DFT results

rev-vdW-DF2 gives 1,3-CHD_ads → cyclo[CH2CHCHCHCHCH]_ads + H_ads on the (110) facet of Mo (chd: 1,3-cyclohexadiene) (remark: this method missed its lab check) an activation barrier relative to the adsorbed reactant of 0.24 eV and a TS energy vs. gas-phase reactant of -2.43 eV.
r²SCAN+rVV10//rev-vdW-DF2 gives the reaction AlH(N(CH3)2)2* → AlH(N(CH3)2)* + N(CH3)2* on Al/Ni-terminated NiAl(110) (remark: the same calculation in rev-vdW-DF2 missed its lab check) an activation barrier relative to the adsorbed reactant of 1.20 eV and a TS energy vs. gas-phase reactant of -1.86 eV.
RPBE//rev-vdW-DF2 gives Ir(cyclo-CCHCHCHCH)(C2H4)2* → Ir(C2H4)2* + cyclo-CCHCHCHCH* on Ir(211) (remark: the barrier may be too low, as DFT didn't follow the whole path) an activation barrier relative to the adsorbed reactant of 0.70 eV.
optB88-vdW//rev-vdW-DF2 predicts that the reaction Si(CH3)3(N(C(CH3)(NCH3))(CH3))* → Si(CH3)2(N(C(CH3)(NCH3))(CH3))* + CH3* on Ru(0001) (remark: the same calculation in rev-vdW-DF2 missed its lab check) has an activation barrier relative to the adsorbed reactant of 0.68 eV and a TS energy vs. gas-phase reactant of -1.37 eV.
r²SCAN+rVV10//rev-vdW-DF2 gives Ta(HBr)NBr3* decomposition to TaNBr3* and HBr* over the N-terminated (10-11) facet of epsilon-TaN (remark: the same calculation in rev-vdW-DF2 missed its lab check; the saddle has no imaginary mode on a rigid slab) an activation barrier relative to the adsorbed reactant of 0.67 eV.
RPBE//rev-vdW-DF2 predicts that the reaction Mo((CH3)3CN)2(N(CH3)2)(NH3)* → Mo((CH3)3CN)2(N(CH3)2)* + NH3* on Mo/N-terminated β-Mo2N(001) (remark: the program warned about an electronic state; the barrier may be too low, as DFT didn't follow the whole path) has an activation barrier relative to the adsorbed reactant of 0.20 eV.
RPBE//rev-vdW-DF2 gives the elementary step SiHF3* + * → SiHF2* + F* on tetragonal MoSi2(112) with Si termination an activation barrier relative to the adsorbed reactant of 1.06 eV and a TS energy vs. gas-phase reactant of 1.15 eV.
rev-vdW-DF2 gives scission of CH3OH* into CH2OH* and H* on the (100) face of the δ phase of Ni2Si terminated by Ni (axes b < a < c) (remark: this method missed its lab check) an activation barrier relative to the adsorbed reactant of 0.92 eV and a TS energy vs. gas-phase reactant of 0.09 eV.
rev-vdW-DF2 predicts that loss of one F atom from adsorbed AlH2F to the surface, forming AlH2* and F*, on Al-terminated RuAl(100) (remark: this method missed its lab check) has an activation barrier relative to the adsorbed reactant of 0.77 eV and a TS energy vs. gas-phase reactant of -1.60 eV.
r²SCAN+rVV10//rev-vdW-DF2 predicts that Si2Cl6(ads) → SiCl2SiCl3(ads) + Cl(ads) on CoSi2(111) (Si termination, Co precoverage 2.7 nm⁻²) (1.12 nm² of surface per periodic cell) (remark: the same calculation in rev-vdW-DF2 missed its lab check on clean surfaces' barriers; may include the slab's own magnetism; DFT didn't follow the whole path; the saddle is mainly another motion than the bond's breaking) has an activation barrier relative to the adsorbed reactant of 0.07 eV and a TS energy vs. gas-phase reactant of -0.78 eV.
rev-vdW-DF2 predicts that the reaction AlH(Cp)* → Al(Cp)* + H* on Al/Ir-terminated IrAl(110) (remark: this method missed its lab check; DFT didn't follow the whole path) has an activation barrier relative to the adsorbed reactant of 0.64 eV.
optB88-vdW//rev-vdW-DF2 gives the reaction P2* → 2 P* on Ni/Si-terminated NiSi(111) (remark: the same calculation in rev-vdW-DF2 missed its lab check) an activation barrier relative to the adsorbed reactant of 0.43 eV.
r²SCAN+rVV10//rev-vdW-DF2 gives the reaction SiH4* → SiH3* + H* on Rh(111) precovered with 1.9 acac per nm² (1.57 nm² cell, acac: acetylacetonate) (remark: the same calculation in rev-vdW-DF2 missed its lab check on clean surfaces' barriers; an adsorbed state may be short-lived; it may split as it lands; the saddle is mainly another motion than the bond's breaking; the slab's lower magnetic state isn't used; the top lies below the separated reactants or products) an activation barrier relative to the adsorbed reactant of -0.01 eV.
optB88-vdW//rev-vdW-DF2 predicts that Al(CH3)BrCl* → AlBrCl* + CH3* on Al/Sc-terminated Al3Sc(111) (remark: the same calculation in rev-vdW-DF2 missed its lab check) has an activation barrier relative to the adsorbed reactant of 0.92 eV and a TS energy vs. gas-phase reactant of -0.97 eV.
r²SCAN+rVV10//rev-vdW-DF2 gives the reaction SiHOC(CH3)(CHC(CH3)(O))* → acac* + SiH* on Ru/Si-terminated CsCl-type RuSi(110) (acac: acetylacetonate) (remark: the same calculation in rev-vdW-DF2 missed its lab check; close to its periodic image, so may depend on the cell's size) an activation barrier relative to the adsorbed reactant of 1.02 eV.
optB88-vdW//rev-vdW-DF2 predicts that the reaction Al(C2H5)3F* → Al(C2H5)3* + F* on Al-terminated Al3Ta(110) (remark: the same calculation in rev-vdW-DF2 missed its lab check; only an estimate, as no saddle converged) has an activation barrier relative to the adsorbed reactant of 0.92 eV.
rev-vdW-DF2 predicts that the reaction CH3NH* → CH3N* + H* on Si-terminated PtSi(011) (axes b < a < c) (remark: this method missed its lab check) has an activation barrier relative to the adsorbed reactant of 1.79 eV.
r²SCAN+rVV10//rev-vdW-DF2 gives dissociation of adsorbed HI into adsorbed H and adsorbed I on Si-terminated RhSi(011) with the MnP structure (b < a < c setting) (remark: the same calculation in rev-vdW-DF2 missed its lab check; the saddle is mainly another motion than the bond's breaking) an activation barrier relative to the adsorbed reactant of 0.19 eV and a TS energy vs. gas-phase reactant of -0.32 eV.
rev-vdW-DF2 gives the CH3C* → CH2C* + H* step on the Al-terminated γ-TiAl(110) slab (remark: this method missed its lab check) an activation barrier relative to the adsorbed reactant of 0.86 eV.
r²SCAN+rVV10//rev-vdW-DF2 predicts that the reaction SiHN(C(CH3)(NCH3))(CH3)* → SiN(C(CH3)(NCH3))(CH3)* + H* on Sc/Si-terminated ScSi(010) (axes c < a < b) (remark: the same calculation in rev-vdW-DF2 missed its lab check; the program warned about an electronic state) has an activation barrier relative to the adsorbed reactant of 0.45 eV.
rev-vdW-DF2 gives the reaction SiFI* → SiI* + F* on Co/Si-terminated CoSi(100) (remark: this method missed its lab check) an activation barrier relative to the adsorbed reactant of 0.72 eV.
rev-vdW-DF2 predicts that loss of one H atom from adsorbed HCO to the surface, forming CO* and H*, on Si-terminated NiSi2(111) (remark: this method missed its lab check) has an activation barrier relative to the adsorbed reactant of 0.91 eV.
rev-vdW-DF2 predicts that the bond scission of adsorbed CNH that gives CN* and H* on tungsten (110) (remark: this method missed its lab check) has an activation barrier relative to the adsorbed reactant of 0.99 eV.
rev-vdW-DF2 gives the elementary step Ti(NH)Br3* → TiNBr3* + H* at the N/Ti-terminated (100) surface of TiN (remark: this method missed its lab check) an activation barrier relative to the adsorbed reactant of 1.54 eV.